Simulation summary

F-43m CdTe containing 9.0×10²⁰ cm⁻³ of As_Te defects (6.25% of Te sites), neutral impurity under periodic boundary conditions, site-symmetry group -43m, cell constrained to the undoped r2SCAN+rVV10 lattice by r2SCAN meta-GGA (remark: not checked against measurements) => ⟨dNN⟩ around As 2.592 angstrom, off-site displacement of the arsenic atom 0.00 angstrom, mean NN distance dNN of the replaced atom (undoped host) 2.822 angstrom